{"formula": "the gas-phase reaction NH3 → NH2 + H", "xc": "a collision-limit estimate on r2SCAN-D4//PBE0-D3(BJ)", "remark": "not checked against measurements", "common logarithm of an upper bound on the high-pressure-limit rate constant in s⁻¹ at 200 °C": -30.7, "common logarithm of an upper bound on the high-pressure-limit rate constant in s⁻¹ at 300 °C": -22.4, "common logarithm of an upper bound on the high-pressure-limit rate constant in s⁻¹ at 400 °C": -16.5}